DFT results

- tetragonal intermetallic Fe<sub>2</sub>PtAl<sub>3</sub> (P4/mmm, No. 123): BEEF-vdW total magnetic moment per atom 0.05 μ_B/atom
- AgCuF3 (Pnma), (001) surface, 11.0 Å film: AM05 (remark: doubtful) total magnetic moment per atom 0.04 μ_B/atom